{"formula": "a regular O atom near the interface of amorphous Al2O3 on amorphous InGa3Zn2O8", "case": "3.0 Å into the amorphous Al2O3 from interface 1, total charge +1, reaction: O-H → H on another O, sought towards the channel's middle", "xc": "DFT-r2SCAN", "remark": "one path at one site in one model; not checked against measurements", "forward barrier height [eV]": 0.61, "Ea,rev [eV]": 0.33, "energy of the final state relative to the initial state [eV]": 0.29}